Relaxed structures from a DFT study of the aqueous cleavage of the W-O bond of WO2(OH)-OWO2OH (a cluster model of WO3) by acid hydrolysis with H3O⁺; 3 further explicit waters, hydrolysis

They can include metastable forms and fragments. Learned potentials proposed many of the starting structures.

The products' complex (11 H, 11 O and 2 W atoms, charge +1, singlet), relaxed in B3LYP-D4 in a continuum of water:
24
pbc="F F F"
O 0.873 2.275 1.866
W -0.188 2.526 0.505
O 0.633 1.88 -1.005
O -0.501 4.37 0.357
O -1.652 1.63 0.787
W 1.975 -1.472 1.507
O 0.283 -1.79 1.821
O 2.934 -2.68 2.289
O 2.314 -1.571 -0.318
O 2.468 0.178 2.221
O 0.617 -0.482 -2.009
O -1.949 -0.971 0.847
O -1.842 -1.611 -1.661
H -1.353 4.72 0.039
H 1.672 -1.186 -0.994
H 1.87 0.975 2.123
H -1.954 -1.25 -0.133
H -1.896 0.034 0.863
H -0.277 -0.909 -1.961
H 0.599 0.949 -1.43
H 0.887 -0.51 -2.942
H -1.077 -1.311 1.251
H -1.88 -2.569 -1.829
H -2.557 -1.225 -2.195

The products' complex (11 H, 11 O and 2 W atoms, charge +1, singlet), relaxed in B3LYP-D4 in a continuum of water:
24
pbc="F F F"
O 1.942 0.759 3.871
W 1.696 -0.274 2.29
O 2.322 0.481 0.843
O 0.164 -1.368 1.874
O 2.824 -1.521 2.671
W -0.83 0.848 -1.749
O -0.557 1.945 -0.43
O -2.724 0.835 -1.828
O -0.423 1.742 -3.165
O -0.861 -0.975 -3.069
O -0.012 1.276 2.126
O 1.137 0.074 -1.462
O -1.217 -0.904 -0.379
H 0.282 -2.33 1.959
H 1.493 1.622 3.899
H -0.272 -0.997 -3.843
H -0.687 -1.041 0.453
H -0.824 -1.854 -2.654
H -0.839 1.062 2.588
H 1.598 0.231 -0.582
H 1.359 -0.822 -1.768
H -3.16 0.733 -2.692
H -2.15 -1.047 -0.151
H -0.262 1.527 1.199

The products' complex (11 H, 11 O and 2 W atoms, charge +1, singlet), relaxed in B3LYP-D4 in a continuum of water:
24
pbc="F F F"
O -0.805 -3.42 -2.316
W -1.192 -2.476 -0.926
O 0.575 -2.287 -0.184
O -0.333 1.233 -1.38
O -1.767 -0.95 -1.555
W 0.127 2.016 0.542
O -0.483 3.591 0.199
O -1.217 1.143 1.214
O 1.176 2.345 2.086
O -1.609 -1.529 1.146
O 1.43 0.177 0.463
O -2.563 -3.605 -0.24
O 1.918 2.567 -0.726
H 0.352 1.233 -2.07
H -0.878 0.39 -1.458
H -1.165 -1.935 1.909
H -3.073 -3.262 0.515
H -1.447 -0.553 1.211
H 1.68 3.174 2.145
H 1.068 -0.718 0.22
H 1.295 -2.729 -0.667
H 2.178 3.504 -0.739
H 2.73 2.042 -0.623
H 2.005 0.05 1.235

The reactants' complex (11 H, 11 O and 2 W atoms, charge +1, singlet), relaxed in B3LYP-D4 in a continuum of water:
24
pbc="F F F"
O -3.194 -0.114 0.174
W -1.791 -0.956 -0.324
O -2.247 -1.144 -2.145
O -0.807 -0.994 1.601
O -0.589 0.46 -0.538
W 1.165 1.267 -0.831
O 0.921 1.933 -2.404
O 2.017 -0.232 -1.117
O 2.583 2.433 -0.272
O 0.094 -2.151 -0.979
O 1.299 0.628 1.519
O -2.317 -2.691 0.258
O -0.022 2.866 0.298
H 0.026 -0.452 1.685
H -0.687 -1.837 2.068
H 0.342 -2.965 -0.513
H -1.723 -3.435 0.449
H 0.916 -1.607 -1.061
H 3.002 2.326 0.597
H 1.167 1.368 2.137
H -1.619 -1.591 -2.74
H 2.151 0.225 1.763
H 0.294 3.782 0.222
H -0.983 2.882 0.155
